Computed values

| compound | functional | remark | 0 K thermochemical threshold energy [eV] |
|---|---|---|---|
| reaction ZrO(OH)(g) + e⁻ → ZrO(g) + OH⁺(g) + 2e⁻ | ωB97M-V//ωB97X-D3(BJ) | not checked against measurements; a ground state's spin is unsure; spin-contaminated | 18.08 |
| the gas-phase dissociative ionization e⁻ + SiHBr2I → SiBr2I + H⁺ + 2 e⁻ | B2GP-PLYP-D3(BJ)//ωB97X-D3(BJ) | not checked against measurements | 17.12 |
| gas-phase dissociative ionization e⁻ + AlMe2(OMe) → AlMe(OMe) + CH3⁺ + 2 e⁻ | r²SCAN-D4//ωB97X-D3(BJ) | not checked against measurements | 13.39 |
| gas-phase dissociative ionization e⁻ + MoCpMe → MoCp⁺ + CH3 + 2 e⁻ | CCSD(T)//ωB97X-D3(BJ) | not checked against measurements; some of this molecule's thresholds have a large triples correction | 8.92 |
| the gas-phase dissociative ionization e⁻ + MoHCl → MoCl⁺ + H + 2 e⁻ | r²SCAN-D4//ωB97X-D3(BJ) | not checked against measurements | 10.75 |
| gas-phase dissociative ionization e⁻ + AuCl(PMe3) → AuCl⁺ + PMe3 + 2 e⁻ | r²SCAN-D4//ωB97X-D3(BJ) | not checked against measurements | 13.62 |
| the gas-phase dissociative electron attachment e⁻ + V(OMe)3 → V(OMe)2⁻ + OCH3 | B2GP-PLYP-D3(BJ)//ωB97X-D3(BJ) | not checked against measurements; spin-contaminated | 3.31 |
| gas-phase dissociative ionization e⁻ + Ru(allyl)Br(CO)3 → RuBr(CO)3 + allyl⁺ + 2 e⁻ | r²SCAN-D4//ωB97X-D3(BJ) | not checked against measurements | 10.74 |